Crystal; Symmetry; Case; Theory; Remark; Substitution energy [eV]
LaSc2Ga2; I4/mmm; point defect Ta(Sc), on 1 of 10 sublattice sites; optB88-vdW; doubtful: it includes the strain energy of another functional's geometry; 1.1
Pb5Ge3O11; P3; Sb substituting for Pb (site 7 of 9), 1 in 15; r²SCAN; -; 2.0
Hg2Zn3S4Se; Cm; Cl substituting for S (site 3 of 4), 1 in 20; optPBE-vdW; doubtful: it includes the strain energy of another functional's geometry; 0.0
ZrNi2Si2; I4/mmm; point defect Mg(Ni), on 1 of 10 sublattice sites; SOGGA; -; 2.0
Hf4Ti2Al3C3; C2/c; point defect Ge(C) (site 2 of 2), on 1 of 6 sublattice sites; r2SCAN+SOC; doubtful: it includes the strain energy of another functional's geometry; 3.5
Fe6Co3Pt4Ni3; Cmmm; point defect Ir(Co) (next to 8 Fe and 4 Pt), on 1 of 6 sublattice sites; HSE; -; 0.0
Zr3FeSi3; C2/m; Co substituting for Fe, 1 in 6; r²SCAN; -; -0.5
Ba3CaTa2O9; P-3m1; W substituting for Ta, 1 in 6; HSE; -; 3.7